DFT results

## AtBr3 (space group Cmc2_1)
HSE06+D3(BJ) results
remark: doubtful: it relaxed to a cell whose proportions differ from the given one's by over 8%
calculated band-gap energy: 2.1 eV

## Co3IrTe8 (space group C2/m)
HISS results
calculated band-gap energy: 0.0 eV

## Al5Fe4Ir, (110) film, thickness of about 8 Å, with substitution of the outermost Al by Zn
HSE12 results
calculated band-gap energy: 0.0 eV

## AmP (space group Fm-3m), (001) surface, 11.2 Å film
LDA results
calculated band-gap energy: 0.0 eV

## NbPt, (100) film, thickness of about 9 Å, with substitution of the outermost Nb by Ti
HSE results
calculated band-gap energy: 0.0 eV

## Al5CuRu4(101) slab (space group P4/m), 11.0 Å slab
HSE results
calculated band-gap energy: 0.0 eV

## Hf3ZrS8 (space group R-3m)
HSE06+D3 results
calculated band-gap energy: 1.8 eV

## U3Si (space group I4/mcm), (101) surface, 4.8 Å film
r²SCAN+SOC results
calculated band-gap energy: 0.0 eV
experiment: bulk U3Si (I4/mcm): band gap = 0 eV (metallic, no gap)

## C2N3Nb2Ti3(110) slab (space group I4/mmm), 8.6 Å slab
HSE12s results
calculated band-gap energy: 0.0 eV

## InN3ScY(100) slab (space group P4/nmm), 9.9 Å slab
r²SCAN+rVV10 results
calculated band-gap energy: 0.8 eV

## Ba5Ca(10-10) slab (space group P-62m), 19.1 Å slab
HSE12s results
calculated band-gap energy: 0.0 eV

## La2YNi (space group P4mm), (110) surface, 7.4 Å film
HSE results
calculated band-gap energy: 0.0 eV

## InSbSe2(10-10) slab (space group R-3m), 12.0 Å slab
HSE results
calculated band-gap energy: 0.5 eV

## AuSb4Sn5(100) slab (space group I4/mmm), 4.2 Å slab
HISS results
calculated band-gap energy: 0.0 eV

## GeH12SiSr2 (space group R-3m)
WC results
calculated band-gap energy: 0.9 eV

## Cd3HgS2Se2(11-20) slab (space group R3m), 8.4 Å slab
HSE results
calculated band-gap energy: 2.1 eV